Simulation summary

- CH₄ on partially silylated alpha-cristobalite SiO₂(101) with 2.4 OSiMe3 and 2.4 OH per nm², coverage 0.61 × 10¹⁴ cm⁻², molecular state: rev-vdW-DF2//r2SCAN+rVV10 (remark: not checked against measurements; one of several forms of this termination) adsorption energy (negative if bound) -0.19 eV
- SiCl₄ adsorbate on a hydroxylated TiO₂(001) anatase surface with a terminal OH coverage of 4.7 per nm², coverage 0.78 × 10¹⁴ cm⁻², molecular state: ωB97M-V//r2SCAN+rVV10 (remark: not checked against measurements; the real surface's reconstruction is left out) adsorption energy (negative if bound) -0.77 eV
- AlF adsorbed on the Al-terminated Al₃Ti(110) surface: r2SCAN+rVV10//rev-vdW-DF2 (remark: the same calculation in rev-vdW-DF2 missed its lab check) adsorption energy (negative if bound) -2.33 eV, formation energy (against Al(s), HF(g) and H2(g)) -1.87 eV
- SiHCl3 adsorbed on hydroxylated α-Al2O3(0001), with 15.3 bridging OH per nm², coverage 0.73 per nm², intact: rev-vdW-DF2//r2SCAN+rVV10 (remark: not checked against measurements) adsorption energy (negative if bound) -0.43 eV
- PH3 adsorbed on bare Ru(0001), coverage 0.99 per nm², intact: RPBE (remark: the same calculation in r2SCAN+rVV10 missed its lab check; at best metastable, as a reacted form is lower in r2SCAN+rVV10) adsorption energy (negative if bound) -1.10 eV
- AlBrCl₂ adsorbed on the Al-terminated Al₃Ta(110) surface: r2SCAN+rVV10//rev-vdW-DF2 (remark: the same calculation in rev-vdW-DF2 missed its lab check) adsorption energy (negative if bound) -2.48 eV, formation energy (against Al(s), HBr(g), HCl(g) and H2(g)) -5.61 eV
- SiCl₃OCH(CH₂N(CH₃)₂)(CH₃) adsorbed on the Ni termination of δ-Ni₂Si(100) (unit cell with b < a < c): rev-vdW-DF2 (remark: this method missed its lab check) adsorption energy (negative if bound) -1.74 eV, formation energy (against CH4(g), NH3(g), H2O(g), SiH4(g), HCl(g) and H2(g)) -0.57 eV
- AlMe2Cl adsorbed on bare Si(100), with buckled dimers (p(2×2)), coverage 0.85 × 10¹⁴ cm⁻², molecular state: RPBE-D3//r2SCAN+rVV10 (remark: the same calculation in r2SCAN+rVV10 missed its lab check; partly dissociated, with a bond stretched by over 18%; counts from the monomer, though the vapour can be largely dimers; at best metastable, as a reacted form is lower in r2SCAN+rVV10) adsorption energy (negative if bound) -1.67 eV
- acetylacetone (enol) adsorbed on bare bixbyite Y2O3(111), coverage 0.52 per nm², intact: ωB97M-V//r2SCAN+rVV10 (remark: at best metastable, as a reacted form is lower in r2SCAN+rVV10) adsorption energy (negative if bound) -2.64 eV
- AlCl₃ on the bare 4H-SiC(112̄0) surface, coverage 0.93 × 10¹⁴ cm⁻², molecular state: ωB97M-V//r2SCAN+rVV10 (remark: the same calculation in r2SCAN+rVV10 missed its lab check; counts from the monomer, though the vapour can be largely dimers) adsorption energy (negative if bound) -3.72 eV
- CO₂ on a suspended single layer of MoS₂, coverage 0.72 × 10¹⁴ cm⁻², molecular state: HSE06-D3//r2SCAN+rVV10 (remark: not checked against measurements) adsorption energy (negative if bound) -0.22 eV
- Al/Sc-terminated Al₃Sc(111) with adsorbed CH₃NH₂: r2SCAN+rVV10//rev-vdW-DF2 (remark: the same calculation in rev-vdW-DF2 missed its lab check) adsorption energy (negative if bound) -1.24 eV, formation energy (against CH4(g), NH3(g) and H2(g)) -0.09 eV